When YScB4 (P6/mmm) is calculated with r2SCAN meta-GGA, the volume is 11.1 Å³/atom.
We ran r²SCAN+D4 on (C2H4O)2(Cl2) (P-1) and found that its volume is 11.2 Å³/atom.
We ran HSE06 hybrid DFT on PaU2Se6 (P-62m) and found that its calculated band gap is 0.00 eV.
When orthorhombic potassium tetrathioantimonate is calculated with DFT (PBE), the calculated least direct gap is 2.15 eV.
When tetragonal VAsO₄ (I4₁md) is calculated with r2SCAN meta-GGA, the largest atomic moment is 1.40 μB, the magnetisation is 0.00 T, the size of the spin polarisation at Fermi level is 0.0 % and the lead of parallel spins over the best other order is -9 meV per magnetic atom.
We ran r2SCAN meta-GGA on rhombohedral La₂Ni₃Pb₂ intermetallic (R3̄m) and found that its volume is 22.2 Å³/atom.
When VO2 (C2/m) is calculated with r²SCAN+U, the energy of formation is -2.36 eV/atom. Measurements on VO2 (P21/c) find a formation enthalpy of -2.479 eV/atom (298.15 K).
We ran r2SCAN meta-GGA on monoclinic sodium indium fluoride NaInF₄ (P2₁/c) and found that its volume is 14.4 Å³/atom.
When orthorhombic bismuth tellurium iodide (BiTeI) (Pnma) is calculated with mBJ, the calculated band gap in mBJ is 1.54 eV. Experiment gives BiTeI (P3m1) an optical gap of 0.45 eV (295 K, indirect edge, includes participating phonon energy, absorption edge).
When orthorhombic thallium niobium oxide Tl₃NbO₄ (Imm2) is calculated with HSE06 hybrid DFT, the calculated least direct gap is 3.95 eV, the density is 7.08 g/cm³ and the energy above competing phases is -28 meV/atom.
When monoclinic scandium iron silicide Sc₂FeSi₂ (C2/m) is calculated with r2SCAN meta-GGA, the bulk modulus is 110 GPa.
When tetragonal CuSbCl₄ (I4₁/a) is calculated with r2SCAN meta-GGA, the volume is 22.6 Å³/atom.